DFT-r2SCAN run on Fe6Sn6Tm(11-20) surface [P6/mmm] finished: WF = 4.02 eV
DFT-HSE06 run on scheelite O4SrW [I4_1/a] finished: n-type Fermi surface complexity factor N_v*K* from HSE06 = 1.2, smallest principal electron effective mass (HSE06) = 2.45 m₀, effective mass m* of electrons along the axis of largest mass from the HSE06 hybrid functional = 9.61 m₀, minimum vertical separation between the two lowest conduction bands near the CBM (HSE06) = 0.00 eV, assured electron Fermi-surface complexity factor N_v*K* at the HSE06 level = 1.2, assured electron density-of-states effective mass (HSE06) = 3.19 m₀
r2SCAN+rVV10 run on Cu2SSe2Sn [Cmc2_1] finished: elongation ratio of the Wulff shape = 1.01, flatness of the Wulff construction = 1.227, Wulff area ratio A_{hkl}/A_total for the dominant form = 30 %, area-weighted mean surface energy from the Wulff construction = 0.44 J m⁻², ΔE_f (5 nm particle) = -0.261 eV per atom, Wulff shape sphericity Ψ = 0.89
r2SCAN+U run on MnNa2O4Si [Pc] finished: maximum local moment m_max = 4.04 μB, μ_0M = 0.00 T, E(lowest non-FM order) − E(FM) = -1 meV per magnetic atom
DFT-r2SCAN run on La2Cu2Ga [Immm], (011) surface finished: WF = 2.45 eV
DFT-r2SCAN run on Bi2MgO6Sn(110) surface [P2_1/c] finished: specific surface energy = 0.94 J m⁻²
DFT-r2SCAN run on AlCu2Pd5 [Pbam] finished: enthalpy of formation = -0.40 eV per atom
r2SCANh run on Cu16S8Se16Si7Sn [Pm] finished: theoretical bandgap = 1.42 eV
DFT-r2SCAN run on FePd13 [C2/m] finished: net magnetization = 0.57 Bohr magnetons per atom
DFT-r2SCAN run on Zr5BN4 [I4/m], dilute Ba solute finished: E_sol(Ba_Zr) = 5.46 eV, enthalpy of solution of Ba substituting for Zr at the solubility limit = 5.46 eV, volume change per Ba atom substituting for Zr = 15.5 Å^3
DFT-r2SCAN run on Lu3O12Sb5 [I-43m] finished: theoretical bandgap = 3.57 eV
DFT-r2SCAN run on AgCdInS3 [Cm] finished: calculated density = 4.79 g/cm^3, energy relative to the most stable decomposition products = 16 meV per atom, cohesive energy = 3.16 eV per atom